HSE06 ΔSCF on r2SCAN+rVV10 geometries run on dried a-SiO2 with strained, exposed Si atoms and 1.4 free OH groups per nm², C atom (bonded to 3 H and Al; C-Al 1.94 Å) of intact adsorbed AlMe2(OiPr), areal coverage of 0.69 per square nanometer (remark: its lab check passed, but had no case like this; one small patch, and a learned potential made the glass; the surface is metastable, as it has a lower form; at best metastable, as a reacted form is lower) finished: core-level C 1s binding energy (from the vacuum level of the adsorbate-free surface, calibrated to one measured line) = 288.83 eV